DFT results

GGA-PBEsol run on Ru2ZnO6 [P4_2/mnm], (001)-oriented surface, 9.1 Å thick layer finished: density of states within about 0.2 eV of the Fermi level = 0.650 states/eV per atom
OFR2 run on L21 MnCo2Ge, Al atom occupying a Mn lattice site, 25% Al substitution finished: density of states within about 0.4 eV of the Fermi level = 0.321 states/eV per atom, spin polarisation near the Fermi level = 75.36 %, net spin moment of the cell = 16.03 μB, largest spin moment on one atom = 3.085 μB
GGA-PBEsol run on H2MnAsO5 [C2/c], neutral missing Mn atom, 36-atom supercell (remark: not the ground state) finished: mean outward shift of the defect site's first shell of neighbours = 0.086 Å, largest shift of a host atom = 0.744 Å
HISS run on Al5P3As2, (010)-cut slab, thickness ≈ 8 Å, indexed as {110} in the underlying cubic cell, N substituted for the outermost As finished: calculated smallest direct gap = 2.489 eV
N12-SX run on Ga8P6AsSb [Amm2], N substituting for P (site 3 of 3), 16.7% N finished: calculated widest gap near the Fermi level = 0.259 eV, calculated gap between filled and empty levels = 0.259 eV
r2SCAN+rVV10 run on PdF5 [C2/c], neutral interstitial H, palladium-rich, 36 atoms/cell finished: formation energy = -3.31 eV
r2SCAN+rVV10 run on Zr7CrN8 [R-3m], neutral missing Zr atom (site 1 of 4), 48-atom cell, chemical potentials of the pure elements (remark: doubtful: it includes the strain energy of another functional's geometry) finished: formation energy = 3.10 eV
r2SCAN+D3(BJ)-ATM+SOC run on NbAsO5 [P4/n], (100) surface, 13.2 Å film (remark: doubtful: it includes the strain energy of another functional's geometry) finished: surface energy = 1.26 J/m²